DFT results

Crystal	Symmetry	Case	Functional	Remark	Result
(101)-oriented alpha-cristobalite SiO$_{2}$ with 4.9 Q3 Si-OH surface sites per nm²	-	band of the rock of CH3 bonded to Si (the highest in wavenumber of 3 such; 2 modes per cell) at the reacting site after the step O-H* + SiMe3(OEt) → O-SiMe2(OEt)* + CH4, 1.6 nm² cell	PBEsol	not checked against measurements; the product may have lower forms; rough, from few k-points	infrared band strength per cell, summed over the two in-plane axes 240 km/mol
elementary step AlCl4* → AlCl3* + Cl* on the Al/Cu-terminated η2-CuAl(001) surface, with cell axes ordered b < c < a	-	-	harmonic transition-state theory on optB88-vdW//rev-vdW-DF2	the same calculation in rev-vdW-DF2 missed its lab check on barriers	decadic logarithm of the forward rate coefficient in s⁻¹ at 200 °C 12.5; decadic logarithm of the forward rate coefficient in s⁻¹ at 300 °C 12.5; decadic logarithm of the forward rate coefficient in s⁻¹ at 400 °C 12.6; log₁₀(k_−1/s⁻¹), reverse step, per site with θ = 1 for each reacting adsorbate, T = 300 °C 8.9
free-standing HfO$_{2}$ slab (parent phase: monoclinic P21/c, orientation: (101), cation layers: 8)	-	with 3 H2O taken up on each face per 41 Å² cell	r2SCAN+rVV10	not checked against measurements	surface stress component parallel to the 5.18 Å lattice vector (positive = tensile) 0.81 N/m; surface stress f$_{⊥}$ (perpendicular to the 5.18 Å cell edge, positive for tension) -1.11 N/m; magnitude of the shear component of the surface stress along the 5.18 Å axis 0.02 N/m
a-Ga-Zn-O (cation ratio Ga:Zn = 1:5)	-	O atom (neighbours Ga at 1.83 Å (which has 4 O), Zn at 1.91 Å (4 O), Zn at 1.94 Å (4 O)), defect-free, quenched sample 5, 1 eV broadening, energy scale calibrated to ZnO's measured peak	r2SCAN with half a core hole	not checked against measurements; a learned potential made the glass	O K-edge XAS peak cross-section (1st of 3 peaks) 0.77 Mb; O K-edge XANES peak height (absolute cross section, 2nd of 3 peaks) 1.14 Mb; O K-edge XAS peak height (absolute cross section, 3rd of 3 peaks) 0.65 Mb
amorphous In-Ga-Zn oxide (In:Ga:Zn = 4:1:1)	-	O atom (bonded to 4 In; 3.17 Å from the defect) at interstitial H (charge +1; as a hydroxyl; nearest metals Zn at 2.5 Å, In at 2.6 Å, In at 2.6 Å, In at 3.3 Å and Zn at 3.4 Å)	LAK on r2SCAN geometries	such values missed their lab check; a learned potential made the glass	nuclear quadrupole coupling constant C_Q of ¹⁷O -1.50 MHz
Ti(OH)F$_{3}$ + H$_{2}$O → Ti(OH)$_{2}$F$_{2}$ + HF (gas-phase protonolysis)	-	-	ωB97M-V//ωB97X-D3(BJ)	this method missed its lab check on transition metals' reaction enthalpies	H(products) − H(reactants) at 298 K 42.9 kJ/mol; Gibbs free energy change for the reaction at 100 °C and 1 bar 41.4 kJ/mol; Gibbs free energy change for the reaction at 200 °C and 1 bar 40.8 kJ/mol; Gibbs free energy change for the reaction at 300 °C and 1 bar 40.0 kJ/mol; Gibbs free energy change for the reaction at 400 °C and 1 bar 39.0 kJ/mol
diffusion of the B interstitial or interstitialcy in bulk diamond-cubic Si	-	charge +1	DD-PBE0	not checked against measurements; no finite-size charge correction	E$_{m}$ 0.82 eV
a-Ga-Zn-O (cation ratio Ga:Zn = 1:1)	-	O atom (bonded to 2 Ga and 1 Zn; 2.86 Å from the defect) at an O vacancy holding one H (charge -1; as H on metal; the missing O was bonded to 2 Ga and 1 Zn; nearest metals Ga at 1.2 Å, Ga at 1.7 Å, Zn at 2.7 Å, Ga at 3.5 Å and Zn at 3.6 Å)	LAK on r2SCAN geometries	such values missed their lab check; a learned potential made the glass; metals trap two of the electrons	nuclear quadrupole coupling constant C_Q of ¹⁷O -3.93 MHz
Cu diffusion along the Σ19 (331)[1-10] symmetric tilt grain boundary in fcc Al	-	-	r2SCAN	this method missed its lab check	E$_{m}$(Cu_Al–V_Al) along [1$\bar{1}$0] 0.58 eV; E$_{m}$(Cu_Al–V_Al) along [11$\bar{6}$] 0.97 eV; E$_{m}$(Cu_i) along [1$\bar{1}$0], interstitial or interstitialcy 0.19 eV; E$_{m}$(Cu_i) along [11$\bar{6}$], interstitial or interstitialcy 1.32 eV
elementary step Ir(CH$_{2}$CHCH$_{2}$)$_{3}$* → Ir(CH$_{2}$CHCH$_{2}$)$_{2}$(CH$_{2}$CCH$_{2}$)* + H* on CO-covered Ir(111) with 5.6 preadsorbed CO per nm²	-	1.61 nm² cell	RPBE//rev-vdW-DF2	the barrier may be too low, as DFT didn't follow the whole path; the reactant is unbound in this method, so this means little	activation energy (E$_{a}$) relative to the adsorbed reactant state 1.07 eV
m-ZrO$_{2}$	-	aluminum-yttrium pair (AlZr–YZr), charge -1, spin 1/2, about C1 symmetry, nucleus: Al with 6 O at 1.86 to 2.12 Å, part of the defect, 1.89 Å from the atom with the most spin	PBEsol on HSE06 geometries	this charge is never the stable one	²⁷Al C$_{Q}$ -3.22 MHz; local spin population from Voronoi analysis -0.004 electrons
cubic WN	#221	helium trapped by the tungsten vacancy, He next to 4 N, including the vacancy's formation, He taken from He gas, removed W referred to the pure element	r2SCAN	not checked against measurements	solution energy without ZPE correction 5.34 eV; zero-point-corrected energy of solution ΔE$_{sol}$ 5.45 eV
HfSiO4	I41/amd	vanadium (V, which isn't a vacancy) on Hf's site, net spin 2 μB at charge -1 and 3 μB at charge -2	r2SCAN	such barriers missed their lab check, and real ones can be far lower	ΔE$_{b}$ for e⁻ capture (Marcus), initial charge state -1 0.03 eV; Marcus hole-capture barrier, q = -2 2.33 eV
boron at the Σ9 (221)[1$\bar{1}$0] symmetric tilt grain boundary in bcc tungsten	-	one solute atom per 0.90 nm²	PBEsol	the same calculation in r2SCAN missed its lab check	minimum segregation energy over all sites, relative to an interstitial site in bulk W (negative if bound) -3.55 eV
ligand redistribution MoH(O)$_{2}$Br(g) + AlH$_{3}$(g) → MoH$_{2}$(O)$_{2}$(g) + AlH$_{2}$Br(g)	-	-	PBE0-D3(BJ)//ωB97X-D3(BJ)	not checked against measurements	enthalpy change at 298 K from the separated reactants to the singlet activated complex of step 1 of 2 -99.8 kJ/mol
reaction CH3* → CH2* + H* on Si-terminated tetragonal MoSi2(112) precovered with 6.5 CH3 per nm²	-	1.24 nm² cell	harmonic transition-state theory on rev-vdW-DF2	this method missed its lab check on clean surfaces' barriers; the surface itself rearranges; the layer rearranges into a higher form than its reference, and a lower one may exist; the layer has a lower arrangement that the search missed; may include a further rebuilding of the surface	decadic logarithm of the forward rate coefficient in s⁻¹ at 200 °C 8.5; decadic logarithm of the forward rate coefficient in s⁻¹ at 300 °C 9.2; decadic logarithm of the forward rate coefficient in s⁻¹ at 400 °C 9.7